Simulation summary

Task: estimate the DFT-HSE06 result for H substituting for O (3-fold site) in hexagonal InGaO3 (P63/mmc) (1 in 18).
Answer: computed widest gap near the Fermi level 3.439 eV and computed gap between filled and empty levels 0.000 eV
Measurements on undoped InGaO3 (β-Ga2O3 type, C2/m) find a band gap of 3.3 eV (approximate).

Q: What does PET-MAD-S 1.6 (machine-learned potential) give for neutral Te<sub>Bi</sub> (site 1 of 3) in triclinic Bi<sub>3</sub>Ge<sub>2</sub>SbTe<sub>8</sub> (P1) (pure-element reservoirs, 28-atom supercell) (remark: doubtful: it includes the strain energy of another functional's geometry)?
A: The defect formation energy is 1.3 eV.